Computed values

With r²SCAN with semicore states, we obtain for an O atom (bonded to 1 In and 3 Zn at 1.91 to 2.09 Å) in In-Zn-O in the amorphous phase (In:Zn at. ratio 1:2) (defect-free, melt-quenched sample 2) (remark: such values missed their lab check; a learned potential made the glass) a ¹⁷O quadrupole coupling constant (C_Q) of 2.38 MHz.
Calculations on an O atom (bonded to 1 In, 1 Ga and 2 Zn; 3.33 Å from the defect) at an O vacancy holding one H (charge +1; as H on metal; the missing O was bonded to 2 In and 1 Zn; nearest metals In at 1.9 Å, In at 2.0 Å, In at 3.2 Å, Zn at 3.4 Å and In at 3.4 Å) in a-InGaZnO4 at a low density of 5.53 g/cm³ with HSE06 on r²SCAN geometries (remark: such values missed their lab check; a learned potential made the glass; includes a lasting rearrangement of the glass) yield a ¹⁷O quadrupole coupling constant (C_Q) of 2.78 MHz.
Calculations on an O atom (bonded to 3 In and 1 Zn; to 2 In and 1 Zn without the defect; 2.62 Å from the defect) at an O vacancy holding two H (charge 0; as two H on metals; the missing O was bonded to 1 In and 2 Zn; nearest metals Zn at 2.2 Å, In at 2.2 Å, Zn at 2.4 Å, In at 2.9 Å and Zn at 3.2 Å) in amorphous In-Ga-Zn oxide (In:Ga:Zn = 2:1:3) with r2SCAN (remark: such values missed their lab check; a learned potential made the glass) yield a ¹⁷O quadrupole coupling constant (C_Q) of 3.52 MHz and a η_Q of 0.34.
With LAK on r²SCAN geometries, we obtain for an O atom (bonded to 2 Ga and 2 Zn; 2.66 Å from the defect) at an O vacancy (charge 0; the missing O was bonded to 2 Ga and 1 Zn; nearest metals Ga at 1.3 Å, Ga at 1.7 Å, Zn at 2.3 Å, Ga at 3.1 Å and Zn at 3.1 Å) in amorphous In-Ga-Zn oxide (In:Ga:Zn = 1:3:6) (remark: such values missed their lab check; a learned potential made the glass) a ¹⁷O quadrupole coupling constant (C_Q) of -1.73 MHz.
With LAK on r²SCAN geometries, we obtain for an O atom (bonded to 3 Ga and 1 Zn; 3.20 Å from the defect) at an O vacancy (charge 0; the missing O was bonded to 1 Ga and 3 Zn; nearest metals Zn at 1.4 Å, Ga at 1.6 Å, Zn at 2.0 Å, Zn at 2.0 Å and Ga at 3.1 Å) in amorphous In-Ga-Zn oxide (In:Ga:Zn = 1:3:2) (remark: such values missed their lab check; a learned potential made the glass) a ¹⁷O quadrupole coupling constant (C_Q) of -2.24 MHz.
Calculations on an O atom (bonded to 1 In and 2 Ga at 1.84 to 2.18 Å) in amorphous In-Ga-Zn oxide (In:Ga:Zn = 2:2:1) (defect-free, quenched sample 8) with HSE06 on r²SCAN geometries (remark: such values missed their lab check; a learned potential made the glass) yield a ¹⁷O quadrupole coupling constant (C_Q) of 5.56 MHz.
With HSE06 on r²SCAN geometries, we obtain for an O atom (bonded to 2 In and 1 Ga; to 3 In and 1 Ga without the defect; 3.20 Å from the defect) at interstitial H (charge -1; as a hydroxyl; nearest metals Ga at 2.5 Å, Ga at 2.6 Å, In at 2.8 Å, Ga at 3.1 Å and Ga at 3.1 Å) in a-InGaZnO (In:Ga:Zn = 2:1:1) (remark: such values missed their lab check; a learned potential made the glass; it may ionize in a larger cell; metals trap two of the electrons, and in HSE06 such forms are almost never as stable as charge +1; includes a lasting rearrangement of the glass) a ¹⁷O quadrupole coupling constant (C_Q) of 3.56 MHz.
With r2SCAN, we obtain for an O atom (bonded to 3 Ga; 3.63 Å from the defect) at interstitial H (charge +1; as a hydroxyl; nearest metals Ga at 2.3 Å, Zn at 2.5 Å, Ga at 2.5 Å, Ga at 2.5 Å and Zn at 2.8 Å) in a-InGaZnO (In:Ga:Zn = 1:4:1) (remark: such values missed their lab check; a learned potential made the glass) a ¹⁷O quadrupole coupling constant (C_Q) of 4.38 MHz and a η_Q of 0.83.